Calculated properties

Si(110) at 1 ML H coverage (one H on every top-layer Si), reaction Si-H* + SiHCl3 → Si-Cl* + SiH2Cl2, simulation cell cross-section 1.25 nm²
functional: rev-vdW-DF2//r2SCAN+rVV10
remark: r2SCAN+rVV10 missed its lab check on barriers
E_a from the adsorbed state: 1.78 eV
ΔE_TS (vs. separated reactants): 1.49 eV

methylated amorphous SiO2 (a model of SiOCH), with 2.8 Si-CH3 and 1.4 OH per nm², reaction CF3COOH → O2CCF3* + H* (opening one of the surface's Si-O bonds), 1.45 nm² cell
functional: rev-vdW-DF2//r2SCAN+rVV10
remark: r2SCAN+rVV10 missed its lab check on barriers; one patch of a glass that a learned potential made; the slab may have a lower form
E_a from the adsorbed state: 1.54 eV
ΔE_TS (vs. separated reactants): 0.78 eV